First-principles data

Calculations on H segregated at the Σ9 (221)[1-10] symmetric tilt grain boundary in fcc Cu (area per solute atom of 0.77 nm²) with r2SCAN (remark: not checked against measurements) yield a solute energy at the most stable free-surface site on either side of the fracture, relative to interstitial solution in bulk Cu (negative = segregates) of -0.81 eV.